First-principles data

formula & system & method & remark & r(Si_attacked–O_molecule) [Å] \\
\hline
methylated silica glass (SiCOH) with three Si atoms for every two methyl groups (simulation cell Si₂₇C₁₈O₄₅H₅₄) & reaction Si-CH3 + CH3OH → Si-OCH3 + CH4 of one molecule with one Si-CH3 bond, final state of the reaction at one representative bond, initial d(Si–C) = 1.83 Å, attacked Si bound to 3 O + 1 C, leaving C to 3 H + 1 Si, initial angles to the bond at C = 109°, 111°, 112° & r2SCAN+rVV10 & the glass is a bond-switching model & 1.62 \\